DFT results

When Mg2ZnO3 in I4/mmm is calculated with HSE06 hybrid DFT, the net magnetization is 0.00 μ_B/atom.
When barium neodymium gallium oxide (Ba2NdGaO5) in P2_1 is calculated with r2SCAN meta-GGA, the enthalpy of formation is -2.92 eV atom⁻¹.
When tetragonal TlInTe2 in I4/mcm is calculated with r2SCAN meta-GGA, the maximum zone-center phonon frequency without the nonanalytic correction is 186 cm⁻¹, the minimum optical vibrational frequency is 15 cm⁻¹ and the Tl vibrational wavenumber (in phase with its own images) is 30 cm⁻¹.
We ran r²SCAN+rVV10 on Li2SbTe9 in P-3m1 and found that its V/N is 29.8 Å³ per atom.